First-principles data

Ca23Ge4AsO32 in No. 1 by hybrid DFT (HSE06) => calculated density 3.57 g/cm³, energy relative to competing phases 122 meV atom⁻¹
LaCoN3 in No. 12 by DFT (r2SCAN) => minimum anti-site pair energy 2.54 eV
CuCd2GaS4 in Cm, (010) surface by DFT (r2SCAN) => surface energy γ 0.33 J/m2
Ni2FeSbO6 in R3, (10-14) surface by r2SCAN+U (remark: may be polar) => surface energy γ 1.56 J/m2